O dangling bond (backed by one Si) with added CH3 near the interface of SiO2 on Si(001), a-SiO2 side of interface 1, d = 4.0 Å / HSE (remark: one site in one model; shallow levels aren't counted; a lower structure may be missing) / thermodynamically stable charge state across the entire band gap of Si 0.00 e
the gas-phase reaction Ti(MeCp)Br3 → Ti(MeCp)Br2 + Br / a collision-limit estimate on ωB97M-V//PBE0-D3(BJ) (remark: not checked against measurements; unsure, as CCSD(T) disagrees) / log10 of an upper bound on the high-pressure rate constant in s⁻¹ at 200 °C -10.7 / log10 of an upper bound on the high-pressure rate constant in s⁻¹ at 300 °C -5.8 / log10 of an upper bound on the high-pressure rate constant in s⁻¹ at 400 °C -2.3
the Σ17 (530)[001] symmetric tilt grain boundary in rock-salt TiN / PBEsol + Landauer transport (remark: the same calculation in r2SCAN missed its lab check on pure metals' clean boundaries) / resistance–area product (RA) 0.855 fΩ m² / average probability of electron reflection 51.3 % / ballistic Landauer conductance per unit area 0.6004 ×10¹⁵ S/m²
dimer-reconstructed Si0.5Ge0.5(100) bearing OH on Si and H on Ge in all dimers, in an alternating left-right pattern along the row, O atom (bonded to 2 Si of the surface; one of 3 alike) of reacted O3 (split into 3 × O (on Si)), 0.82 nm⁻² coverage / HSE06 ΔSCF on r2SCAN+rVV10 geometries (remark: one random arrangement of the alloy; other products may be lower) / O 1s BE (vs. E_vac of the adsorbate-free surface, one-point calibration to experiment) 535.41 eV